Simulation summary

the gas-phase dissociative electron attachment e⁻ + Ga(NHMe) → Ga + NHMe⁻ was studied in PBE0-D3(BJ)//ωB97X-D3(BJ) (remark: not checked against measurements), where its thermochemical threshold E_th(0 K) equals 2.96 eV.
the gas-phase dissociative electron attachment e⁻ + SiH2(NCMe) → SiH2⁻ + MeCN (NCMe: acetonitrile) was studied in PBE0-D3(BJ)//ωB97X-D3(BJ) (remark: not checked against measurements), where its thermochemical threshold E_th(0 K) equals -0.16 eV.
the F-loss channel forming TaO2⁻ in DEA to gaseous TaO2F was studied in ωB97M-V//ωB97X-D3(BJ) (remark: not checked against measurements), where its thermochemical threshold E_th(0 K) equals 3.75 eV.
the gas-phase electron-impact dissociative ionization ReO2F3 + e⁻ → F⁺ + ReO2F2 + 2e⁻ was studied in B2GP-PLYP-D3(BJ)//ωB97X-D3(BJ) (remark: not checked against measurements), where its thermochemical threshold E_th(0 K) equals 21.62 eV.